First-principles data

Calculations on the reaction O-Al(NMe2)2* + H2O → O-Al(NMe2)(OH)* + HNMe2 (co-reactant's ligand exchange; following O-H* + Al(NMe2)3 → O-Al(NMe2)2* + HNMe2; the grafted Al is bonded to one O and one OH of the surface) on α-cristobalite SiO$_{2}$(101) with a single-silanol density of 4.9 nm⁻² (1.63 nm² surface cell) with HSE06-D3(BJ)//r²SCAN+rVV10 with a ωB97M-V cluster correction (remark: r2SCAN+rVV10 missed its lab check on barriers; a barrierless path may exist) yield a forward barrier from the adsorbed state of 0.05 eV, a transition state energy E$_{TS}$ referenced to the non-interacting reactants of -0.68 eV and an E$_{a}$,rev (from adsorbed products) of 1.12 eV. With HSE06-D3(BJ)//r²SCAN+rVV10, we obtain for the etch step (*Si)2(*SiH)Si• + HCl(g) → (*Si)2(*SiH)SiCl + H(g) (the dangling bond taking Cl from HCl) on hydrogen-passivated Si(100)-2×1 surface with one hydrogen atom on each dimer atom (1.18 nm² supercell) (remark: this method missed its lab check on barriers; semilocal DFT tends to lower or remove radicals' barriers) a forward barrier from the adsorbed state of 0.90 eV, a transition state energy E$_{TS}$ referenced to the free reactants of 0.63 eV, a reverse barrier height measured from the adsorbed product state of 0.36 eV and an overall barrier height (greatest energy of any state above any preceding one, desorption steps included) of 0.90 eV. With rev-vdW-DF2//r²SCAN+rVV10, we obtain for the etch step CF3I(g) → CF3 (on 2 Mg and 1 O) + I (on 2 Mg), with the surface's Mg-O parted (CF3I breaking its C-I bond) on uncovered MgO (100) crystal face (1.41 nm² supercell) (remark: not checked against measurements; a lower path may exist) a forward barrier from the adsorbed state of 2.02 eV, a transition state energy E$_{TS}$ referenced to the free reactants of 1.68 eV, a ΔE‡_rev of 2.95 eV and an overall energy barrier (largest rise from any state to a later one) of 2.02 eV. With HSE06-D3(BJ)//r²SCAN+rVV10, we obtain for the reaction O-H* + AlEt3 → O-AlEt2* + C2H6 (first ligand exchange) on hydroxylated monoclinic-phase ZrO$_{2}$($\bar{1}$11) at 4.5 bridging OH per nm² (1.33 nm² surface cell) (remark: r2SCAN+rVV10 missed its lab check on barriers) a forward barrier from the adsorbed state of 0.54 eV, a transition state energy E$_{TS}$ referenced to the non-interacting reactants of -1.86 eV and an E$_{a}$,rev (from adsorbed products) of 2.04 eV. With HSE06-D3(BJ)//r²SCAN+rVV10, we obtain for the reaction SnCl2(g) → SnCl2* (addition to dangling bonds; the Sn atom bridges the two sites) at neighbouring atoms of two dimers in one row (bare Ge and bare Ge) on unpassivated, adsorbate-free Ge(001) surface, 2×1 (surface cell area 2.56 nm²) (remark: r2SCAN+rVV10 missed its lab check on barriers; a barrierless path may exist; a lower path may exist; the saddle may be that of another motion) an E$_{a}$ (relative to the adsorbed state) of 0.54 eV and a relative energy of the transition state (zero = separated reactants) of -1.71 eV. With HSE06-D3(BJ)//r²SCAN+rVV10, we obtain for the reaction O-GaMe2* + H2O → O-GaMe(OH)* + CH4 (co-reactant's ligand exchange; following O-H* + GaMe3 → O-GaMe2* + CH4; the grafted Ga is bonded to one O and one OH of the surface) on hydroxylated bixbyite In$_{2}$O$_{3}$(111) with 3.4 bridging OH/nm² (surface cell area 1.78 nm²) (remark: r2SCAN+rVV10 missed its lab check on barriers; the barrier may be largely the molecule's release from another site) a forward barrier, highest climb from a minimum to a saddle point of 1.40 eV. With HSE06-D3(BJ)//r²SCAN+rVV10, we obtain for the ligand transfer O* + PF5 → O-PF4* + F*, which hands F to a top Zn atom (originally bonded to 3 O) on bare wurtzite ZnO(10-10) (1.34 nm² cell) (remark: not checked against measurements) an activation energy E$_{a}$, referenced to the adsorbed state of 0.53 eV, an apparent activation barrier relative to the separated reactants of -1.45 eV and a backward reaction barrier of 0.38 eV. Calculations on the reaction Si2H6(g) → SiH3* + SiH3* (dissociative adsorption) at the two atoms of one dimer (bare As and bare As) on clean InAs(001) with the β2(2×4) reconstruction (top-dimer site, 2.96 nm² simulation cell) with RPBE//r²SCAN+rVV10 (remark: r2SCAN+rVV10 missed its lab check on barriers) yield an E$_{a}$ (relative to the adsorbed state) of 1.53 eV, a relative energy of the transition state (zero = separated reactants) of 1.79 eV, a backward reaction barrier of 0.93 eV and an overall energy barrier (largest rise from any state to a later one) of 1.79 eV. Calculations on the reaction N-H* + SiMe4 → N-SiMe3* + CH4 (first ligand exchange) on β-Si$_{3}$N$_{4}$(0001) slab with 6.0 NH$_{2}$ and 6.0 NH surface sites per nm² (1.50 nm² surface cell) with r²SCAN+rVV10 (remark: this method missed its lab check on barriers) yield a forward barrier from the adsorbed state of 2.35 eV, a transition state energy E$_{TS}$ referenced to the non-interacting reactants of 1.91 eV, an E$_{a}$,rev (from adsorbed products) of 3.03 eV and an overall kinetic barrier (largest E$_{later}$ − E$_{earlier}$ over all pairs of states, counting desorption) of 2.35 eV. With rev-vdW-DF2//r²SCAN+rVV10, we obtain for the reaction Pt(MeCp)Me3 → Pt(MeCp)Me2* + Me* (dissociative adsorption) on bare Al(111) (1.10 nm² cell) (remark: r2SCAN+rVV10 missed its lab check on barriers; a barrierless path may exist; a higher saddle may lie on the way; a lower path may exist) an E$_{a}$ (relative to the adsorbed state) of 0.21 eV, a relative energy of the transition state (zero = separated reactants) of -0.86 eV and an overall energy barrier (largest rise from any state to a later one) of 0.21 eV. Calculations on the reaction NH2N(CH3)2(g) → NH2* + N(CH3)2* (dissociative adsorption; NH2 goes to the Ga rest atom and N(CH3)2 to the Ga adatom) at an adatom and the nearest rest atom (bare Ga and bare Ga) on clean Ga-adatom GaN(0001)-(2×2) surface (surface cell area 1.05 nm²) with r²SCAN+rVV10 (remark: this method missed its lab check on barriers) yield an E$_{a}$ (relative to the adsorbed state) of 0.85 eV, a relative energy of the transition state (zero = separated reactants) of -0.78 eV and a backward reaction barrier of 2.80 eV. Calculations on the etch step H2O2(g) → H2O (near the surface, with no covalent bond to it) + O (on the site's neighbour Si and a further Si), with the surface's Si-Si parted (the first reaction of H2O2 near the Ge-Si back bond of (*Ge)(*Si)(*SiH)GeH) on Si$_{0.5}$Ge$_{0.5}$(100)-2×1 with one H saturating the dangling bond of each dimer atom (near the site: one Si that starts bonded to Si at 2.34, Si at 2.36, Si at 2.39 and Ge at 2.40 Å, 1.22 nm² cell) with HSE06-D3(BJ)//r²SCAN+rVV10 (remark: r2SCAN+rVV10 missed its lab check on barriers; another bond may react more easily; one random arrangement of the alloy) yield a forward barrier from the adsorbed state of 1.14 eV, a transition state energy E$_{TS}$ referenced to the free reactants of 0.87 eV, a ΔE‡_rev of 5.64 eV and an overall energy barrier (largest rise from any state to a later one) of 1.14 eV.